Calculated properties

RPBE at r2SCAN's lattice predicts that interstitial hydrogen next to an oxygen vacancy in monoclinic HfO₂ (net charge -2, oxygen site of coordination number 4, defect symmetry C1) has a bond length H-Hf (the shortest at the defect) of 1.961 Å.